Simulation summary

| Formula | System | Functional | Remark | Result |
|---|---|---|---|---|
| the aqueous equilibrium [Y(H2O)8]³⁺ + NH3 ⇌ [Y(NH3)(H2O)7]³⁺ + H2O | - | ωB97M-V/SMD//B3LYP-D4 with 12 explicit outer waters plus a DLPNO-CCSD(T) correction found without them | the same calculation in ωB97M-V/SMD missed its lab check; the method's mean absolute error on like measurements is 2.3 log units | log10 of the binding constant at 25 °C 2.3 |
| amorphous HfO2 on amorphous In3GaZn2O8 | Hf atom (bonded to 6 O at 1.98 to 2.51 Å; 2.5 Å from the defect's centre; 2.5 Å into the amorphous HfO2 from the interface) at interstitial H (charge +1; 0.2 Å into the amorphous HfO2 from the interface) in a stack | PBEsol ΔSCF on HSE06 geometries | atoms' shifts narrowly missed their lab check; one small model of the interface; the frozen core made Hf's shifts 21% too large in test molecules | core-level Hf 4f binding-energy shift (relative to the same atom without the defect) 0.38 eV; initial-state part of the Hf 4f shift (relative to the same atom without the defect) 0.37 eV; final-state (screening) part of the Hf 4f shift (relative to the same atom without the defect) 0.01 eV |
| the reaction CHCHCC* → CHCC* + CH* on Ru(10-15) | - | optB88-vdW//rev-vdW-DF2 | the same calculation in rev-vdW-DF2 missed its lab check | activation barrier from the adsorbed reactant 1.02 eV |
| amorphous InGaZnO4 (cooled at 3 K/ps) | O atom (neighbours Ga at 1.83 Å (which has 4 O), Ga at 1.85 Å (4 O), Zn at 1.97 Å (4 O)), defect-free, quenched sample 3, 1 eV broadening, energy scale calibrated to ZnO's measured peak | r2SCAN with a full core hole | such values missed their lab check; a learned potential made the glass | onset of the O K-edge absorption (where the cross-section reaches 0.25 Mb) 532.85 eV; centroid of the O K-edge absorption (over 528 to 548 eV) 538.75 eV; peak energy of the O K-edge absorption (1st of 3 peaks) 535.2 eV; peak energy of the O K-edge absorption (2nd of 3 peaks) 537.9 eV; peak energy of the O K-edge absorption (3rd of 3 peaks) 545.0 eV |
| amorphous In-Ga-Zn oxide (In:Ga:Zn = 1:3:2) | O atom (bonded to 1 In, 1 Ga and 1 Zn; 3.38 Å from the defect) at an O vacancy (charge +2; the missing O was bonded to 2 In, 1 Ga and 1 Zn; nearest metals Ga at 2.1 Å, In at 2.3 Å, Zn at 2.5 Å, In at 2.7 Å and Ga at 3.6 Å) | LAK on r2SCAN geometries | such values missed their lab check; a learned potential made the glass; includes a lasting rearrangement of the glass | quadrupole coupling C_Q of ¹⁷O 5.19 MHz |
| (101)-oriented α-cristobalite SiO$_2$ with 4.9 single surface silanol groups per square nanometer | etch step (*O)SiF3 + H2O(g) → *OH + SiF3(OH)(g) (H2O breaking the last Si-O back bond), computational cell spanning 1.63 nm² in the surface plane | r2SCAN+rVV10 | - | highest occupied level of the slab (after the step, with any gaseous product gone, relative to vacuum) -8.08 eV; lowest unoccupied level of the slab (after the step, with any gaseous product gone, relative to vacuum) -1.50 eV; change in the cell's outward dipole (after the step, with any gaseous product gone, from the surface before the step) 0.13 e Å |
| antipolar orthorhombic (Pbca) ZrO2 with Sr on 3.12% of the cation sites and compensating vacancies on 1.56% of the O sites | clamped to the polar phase's (001) plane at +3% biaxial strain, in its own lowest orientation, one quasi-random Zr31SrO63 cell | HSE06 on r2SCAN+rVV10 geometries | not checked against measurements | highest filled level relative to the polar Pca21 film's (aligned at the anions) -0.11 eV; lowest empty level relative to the polar Pca21 film's (aligned at the anions) 0.20 eV |
| F⁻-induced Ge-Ge bond breaking in GeH$_2$(OH)-GeH$_3$ (a germanium cluster model) in water | extra explicit waters: 3, etchant: 1 M, mechanism: associative, path: alternative to the lowest found | PBE0-D3(BJ)/SMD//B3LYP-D4 | this method missed its lab check; rough, as a constrained structure stands in for a saddle; ωB97M-V's barriers for Ge and SiGe are far above those from measured etch rates | Gibbs energy barrier at 25 °C (largest rise from the reactants or any minimum reached first) 123.1 kJ/mol |
| reaction AlCl* → Al* + Cl* on Al-terminated θ-CuAl2(001) | - | rev-vdW-DF2 | - | Al-Cl distance in the transition state (breaking bond) 3.68 Å; magnitude of the transition state's imaginary frequency (rigid slab) 37 cm-1; net Bader charge on the adsorbate in the transition state -0.71 e; zero-point correction to the forward barrier 0.00 eV |
| oxygen vacancy near the a-SiO$_2$/a-InGaZnO$_4$ interface (model 2) | 5.4 Å into the amorphous SiO2 from interface 1, total charge 0, reaction: Si-Si + H2 → Si-H + H-Si | HSE06 hybrid DFT | one path at one site in one model; may include a change elsewhere in the stack; not checked against measurements | forward barrier 2.18 eV; reverse barrier 2.64 eV; reaction energy (final less initial state) -0.46 eV |
| bare W(110) | reaction AlMe3 → C3H8Al* + H* (by C-H scission; AlMe3 = trimethylaluminium), 1.13 nm² cell, gas at 10 Pa | transition-state theory on r2SCAN+rVV10 | this method missed its lab check on sticking probabilities; a lower path may exist; with estimated vibrations | Arrhenius activation energy of the reaction from the adsorbed state (250 °C) 0.40 eV; log10 of the prefactor of the reaction from the adsorbed state in s⁻¹ (250 °C) 13.6; log10 of the rate constant of the reaction from the adsorbed state in s⁻¹ (250 °C) 9.7; log10 of the reverse rate constant in s⁻¹ (250 °C) 3.2; log10 of the reaction probability per collision (250 °C) 0.0 |
| (100)-(2×1) Si$_{0.5}$Ge$_{0.5}$ with one H on each dimer atom | etch step F2(g) → F (on a further Si) + F (on the site's own Si and its neighbour Ge), with the surface's Si-Ge (the named bond) parted (the first reaction of F2 near the Si-Ge dimer bond of (*Ge)(*GeH)(*Si)SiH), one Si at the site coordinated before the step to H at 1.49 Å, Si at 2.36 Å and Ge at 2.40 and 2.45 Å, 1.22 nm² simulation cell | RPBE//r2SCAN+rVV10 | not checked against measurements; one random arrangement of the alloy | reaction energy (from the separated reactants to the product) -5.21 eV |
| SrTiO$_3$ perovskite | (110) film clamped to the lattice of LaNiO3, space group Imm2, pseudocubic axes a ≤ b, single domain at 0 K and fixed strain | DFT (PBEsol) | the same calculation in r2SCAN+rVV10 missed its lab check; functionals disagree over twofold along one direction; functionals disagree on whether it's polar; the cell is polar, so this may be a frozen ferroelectric's response; omits the quantum motion that keeps real SrTiO3 non-polar | lowest principal static permittivity 104; middle principal static permittivity 298; highest principal static permittivity 379 |
| gas-phase dissociative ionization e⁻ + Mo(EtCp)2H2 → Mo(EtCp)2H + H⁺ + 2 e⁻ | - | r2SCAN-D4//ωB97X-D3(BJ) | not checked against measurements | thermochemical threshold energy at 0 K 16.37 eV |
| MeOH adsorbed on bare Ge(100), with buckled dimers (p(2×2)) | 0.78 intact molecules per nm² | HSE06-D3//r2SCAN+rVV10 | the same calculation in r2SCAN+rVV10 missed its lab check | adsorption energy (negative if bound) -0.82 eV |
| chlorinated m-HfO$_2$(-111) with 9.2 Cl/nm² | ligand transfer Cl* + Hhfac → hfac* + HCl, which hands hfac to a top Hf atom (originally bonded to 4 O and 3 Cl), simulation cell with a 1.31 nm² cross-section parallel to the surface | HSE06-D3(BJ)//r2SCAN+rVV10 | not checked against measurements; includes the strain of a crowded layer | adsorption energy before reaction (negative if bound) -0.53 eV |